r²SCAN+rVV10 gives the reaction O-WF5* + H2Se → O-WF4(SeH)* + HF (co-reactant's ligand exchange; following O-H* + WF6 → O-WF5* + HF; the grafted W is bonded to one O of the surface) on OH-terminated α-cristobalite SiO2(101) with 4.9 OH nm⁻² as single silanols (A_cell = 1.63 nm²) a newly formed W–Se bond distance in the final state of 2.52 Å and a newly formed H–O bond distance in the final state of 0.97 Å.